compound; case; functional; remark; result
gas-phase transition state leading from MoO2Br2 + SiCl(OSiH3)3 to MoO2BrCl + SiBr(OSiH3)3; "singlet path; second reactant: a molecular model of a chloride; surface modeled: silica"; ωB97X-D3(BJ); -; "magnitude of the imaginary wavenumber 96 1/cm; total Hirshfeld charge of the reactant 1 fragment 0.03 e"
3C-carborundum; C-site Ag (AgC); DD-RSH-CAM; -; "ZPL for capture of a valence-band hole (initial charge state +2) 1.29 eV; reorganisation energy λ for hole capture by a centre of charge +2 0.36 eV; average vibrational quantum for hole capture by a center of charge +2 65 meV; classical hole capture barrier from the configuration coordinate diagram (initial charge +2) 0.61 eV; vertical emission energy for radiative hole capture by the +2 state 0.93 eV; PL band width W(300 K) for hole capture by the +2 state 0.39 eV"
N–O bond breaking in NO* to yield N* and O* on Si-terminated IrSi(011) (crystal axes b < a < c); -; rev-vdW-DF2; -; "transition-state N–O bond length for the bond being broken 2.02 Å; ν_imag of the transition state (magnitude, slab frozen) 301 1/cm; net atomic Bader charges summed over the adsorbate in the transition state -2.03 e; change in forward activation energy on including zero-point energy -0.04 eV"
TiN(111) with 1 ML O on the next N sites, H on 1/3 of the O, and adsorbed SiF4; 1.08 intact molecules per nm²; r2SCAN+rVV10; "not checked against measurements; an idealized termination"; adsorption energy, defined as E(adsorbate/surface) − E(surface) − E(free adsorbate) -0.57 eV
O vacancy decorated with 2 H atoms near the amorphous Al2O3/amorphous InGaZn4O7 interface; in the amorphous Al2O3, 0.2 Å away from interface 1; HISS; "one site in one model; shallow levels aren't counted; the passivant doesn't stay bonded at the defect; a nearby site is lower; a lower state of another sort isn't counted; its depth differs with its charge"; "stable charge state at the VBM of amorphous InGaZn4O7 4 e; stable charge state with the Fermi level at the conduction band minimum of a-InGaZn4O7 2 e"
Si4O5N2-on-silicon system with (001) substrate orientation; "interstitial H (charge +1; 1.0 Å into the Si from the interface; nearest its centre are H at 0.0 Å, Si at 1.6 Å and Si at 1.7 Å) in a stack"; PBEsol on HSE06 geometries; "atoms' shifts narrowly missed their lab check; one small model of the interface"; "initial-state Si 2p binding energy shift due to the defect, for a single atom 3.2 Å from the defect centre 0.38 eV; initial-state Si 2p binding energy shift due to the defect, for a single atom 3.3 Å from the defect centre 0.33 eV; initial-state O 1s binding energy shift due to the defect, for a single atom 3.3 Å from the defect centre 0.42 eV; initial-state Si 2p binding energy shift due to the defect, for a single atom 3.6 Å from the defect centre 0.42 eV; defect-induced initial-state O 1s binding-energy shift averaged over 2 atoms 3.7 Å from the defect center 0.39 eV; initial-state Si 2p binding energy shift due to the defect, for a single atom 3.7 Å from the defect centre 0.42 eV"
stack of SiO2 on 4H-SiC(11-20); heterointerface 2; HSE; "one small model of the interface; this method missed its lab check"; "valence band offset (VBM of 4H-SiC less that of amorphous SiO2) 2.11 eV; conduction band offset (CBM of amorphous SiO2 less that of 4H-SiC) 2.23 eV"
diffusion of the Si self-interstitial along the coincidence interface of B20 CoSi(001) with Ru(0001); 5:15 coincidence cell, rotation angle 11.6°, Ru strained by 2.5% and -1.4%; GGA-PBEsol; "the same calculation in r2SCAN missed its lab check; an idealized interface; not relaxed in its magnetic state; the defect's lowest form includes an antisite, and might come apart; the interface was relaxed in a higher electronic state"; "lowest-direction migration energy relative to bulk 1.26 eV; migration barrier in the easiest direction minus the bulk's, plus the segregation energy -3.71 eV"
amorphous SiO2 with a surface OH density of 4.1 nm⁻²; "band of the Si-O stretch of O bonded to Hf and Si (mixed with the antisymmetric Hf-O stretch of O bonded to Hf and Si; the 2nd highest in wavenumber of 3 such; one mode per cell) at the reacting site after the step O-H* + (O)2HfCl2* → (O)3HfCl* + HCl (earlier: HfCl4 binds at O-H and loses Cl as HCl, then the grafted group loses Cl as HCl to another O-H), 1.5 nm² surface cell"; rev-vdW-DF2; "one small patch, and a learned potential made the glass; the product may have lower forms"; ⟨d⟩ of the stretching bonds 1.623 Å
the gas-phase reaction ZrF4 → ZrF3 + F; -; a collision-limit estimate on ωB97M(2)//PBE0-D3(BJ) with Lindemann falloff; not checked against measurements; log10 of the upper-bound first-order rate constant (s⁻¹) at 300 °C under 100 Pa of N2 -41.6
the gas-phase dissociative electron attachment e⁻ + Al(NH2) → Al⁻ + NH2; -; r2SCAN-D4//ωB97X-D3(BJ); not checked against measurements; thermochemical threshold at 0 K 3.58 eV
Cl occupying an Al site at the coincidence-site-lattice Σ5 (310)[001] symmetric tilt boundary in θ-CuAl2; 0.91 nm² per solute atom; r²SCAN; not checked against measurements; "Rice-Wang embrittlement energy per solute atom, signed negative for embrittlers and positive for cohesion enhancers, solute not redistributed after cleavage -1.86 eV; change in work of separation per area, solute retained at the site exposed by cleavage -0.33 J/m²; free-surface segregation energy ΔE_seg^FS in CuAl2, relative to the solute on a substitutional bulk site, with the solute where cleavage leaves it (negative = segregation favored) -3.16 eV"